Calculated properties

Calculations on the Ag3AsS4(100) surface [I-42m] (slab thickness = 14.1 Å) with optPBE-vdW yield a VBM depth below vacuum of 6.07 eV.
Calculations on a sheet of ZrSn2S6 [P-31m] (2 layers) with HISS+SOC yield a VBM depth below vacuum of 7.88 eV.
Calculations on the KLi2SbSe4(100) surface [I-42m] (slab thickness = 7.0 Å) with HSE06 yield a VBM depth below vacuum of 6.38 eV.
Calculations on the Y2Te3(001) surface [Fddd] (slab thickness = 19.3 Å) with LDA yield a VBM depth below vacuum of 5.14 eV.
Calculations on the Cd4MnS4Se(100) surface [I-4] (slab thickness = 13.8 Å) with HSE06 yield a VBM depth below vacuum of 6.14 eV.
Calculations on the (110) surface of Sr2SnO4 [Cmce] (7.8 Å film) with HSE06 yield a VBM depth below vacuum of 5.88 eV.
Calculations on the NaLiZnO2(100) surface [C2/m] (slab thickness = 5.3 Å) with SCAN+rVV10 yield a VBM depth below vacuum of 4.06 eV.
Calculations on the Mg2Cd3Se2Te3(010) surface [Imm2] (slab thickness = 8.9 Å) with LDA yield a VBM depth below vacuum of 5.70 eV.
Calculations on Te_S (site 4 of 4) in a sheet of Hf3TiS4Se4 (sublattice concentration 1/12) with EV93 yield a VBM depth below vacuum of 5.42 eV.
Calculations on the (010) surface of Be2Zn3SSe4 [Cm] (5.7 Å film) with r2SCAN yield a VBM depth below vacuum of 6.13 eV.
Calculations on the La2SnO5(010) surface [Pbam] (slab thickness = 9.7 Å) with PBEsol yield a VBM depth below vacuum of 4.38 eV.
Calculations on the AgZn2GaO4(100) surface [I-42m] (slab thickness = 9.6 Å) with HISS yield a VBM depth below vacuum of 8.29 eV.
With optPBE-vdW, we obtain for the (100) surface of MgLa2SiO6 [I4/m] (10.7 Å film) a VBM depth below vacuum of 6.19 eV.
With HSE12, we obtain for a (001)-oriented surface of marrite (AgPbAsS3) (slab thickness = 10.8 Å) a VBM depth below vacuum of 6.11 eV.
With r2SCAN, we obtain for the MgAg2GeS4(100) surface [I-4] (slab thickness = 5.6 Å) a VBM depth below vacuum of 5.92 eV.
Calculations on the Cd3Hg2S2Te3(11-20) surface [R3m] (slab thickness = 8.8 Å) with vdW-DF2 yield a VBM depth below vacuum of 5.40 eV.